{"formula": "AgBiF4", "sg": "I4_1/amd", "case": "+2.4% biaxial strain in the (001) plane", "xc": "PET-MAD-S 1.6 (machine-learned potential)", "remark": "without LO-TO splitting", "highest optical phonon frequency at Γ [cm⁻¹]": 418}
{"formula": "Li2InGaSe4", "sg": "I-4", "xc": "PBEsol", "conduction-band effective mass [mₑ]": 0.22}
{"formula": "LiLa2AuO2Te2", "sg": "P-4m2", "case": "on the lattice of LiLa2AuO2Se2", "xc": "HSE06", "calculated electronic band gap [eV]": 2.22}
{"formula": "D022 VAl3", "sg": "I4/mmm", "case": "+0.5% biaxial strain in the (110) plane", "xc": "LDA", "volume [Å³ per atom]": 14.0}
{"formula": "CaAsN", "sg": "P2_1/m", "xc": "LDA", "remark": "without LO-TO splitting", "highest optical phonon frequency at Γ [cm⁻¹]": 729}
{"formula": "Ga2Al3P5", "sg": "I-4m2", "case": "at 3 GPa", "xc": "HSE06", "volume [Å³ per atom]": 19.8}
{"formula": "BeCu2PbSe4", "sg": "I-42m", "xc": "PBEsol", "formation energy per atom [eV atom⁻¹]": -0.31}
{"formula": "Mg2ZnPb3Se3Te3", "sg": "P31m", "xc": "r²SCAN", "lowest q = 0 optical phonon frequency ν_opt (minus sign if imaginary) [cm⁻¹]": 38.28}
{"formula": "BaCdOS", "sg": "P6_3mc", "xc": "PBEsol", "elastic constant C33 [GPa]": 64.14, "elastic constant C44 [GPa]": 24.23, "Poisson's ratio (Voigt–Reuss–Hill average)": 0.328, "v_L (polycrystal) [km s⁻¹]": 4.011, "v_t (polycrystal) [km s⁻¹]": 2.028, "θ_D from the mean sound velocity [K]": 237.5}
{"formula": "La6SnSiC2", "sg": "Fm-3m", "xc": "HSE06", "formation energy per atom [eV atom⁻¹]": -0.46}
{"formula": "Hf2CoCuGe2", "sg": "P3m1", "xc": "PBEsol", "lowest q = 0 optical phonon frequency ν_opt (minus sign if imaginary) [cm⁻¹]": 113.8}
{"formula": "AgI", "sg": "Cmme", "xc": "PBEsol+D3(BJ)-ATM", "remark": "doubtful: it relaxed to a cell whose proportions differ from the given one's by over 8%", "lowest q = 0 optical phonon frequency ν_opt (minus sign if imaginary) [cm⁻¹]": -40.60}
{"formula": "Li2InAlS4", "sg": "I-42m", "xc": "PET-MAD-S 1.6 (machine-learned potential)", "Hill shear modulus [GPa]": 21.90, "E_Hill [GPa]": 56.82, "elastic constant C11 [GPa]": 69.42, "elastic constant C12 [GPa]": 47.91, "elastic constant C13 [GPa]": 33.36, "elastic constant C33 [GPa]": 58.27}
{"formula": "In3AlBi4", "sg": "P-43m", "xc": "PET-OMat-S+D3(BJ) (machine-learned potential)", "Hill shear modulus [GPa]": 14.50, "E_Hill [GPa]": 38.27, "elastic constant C11 [GPa]": 46.56, "elastic constant C12 [GPa]": 29.76, "elastic constant C44 [GPa]": 20.89, "Poisson's ratio (Voigt–Reuss–Hill average)": 0.320}
{"formula": "HfTaGe", "sg": "Ima2", "xc": "r²SCAN", "total EPC strength λ": 0.363, "conduction-electron mean free path at 300 K [nm]": 5.285}
{"formula": "Y3GaN", "sg": "Pm-3m", "case": "+0.8% uniaxial strain along [001]", "xc": "LDA", "volume [Å³ per atom]": 20.2}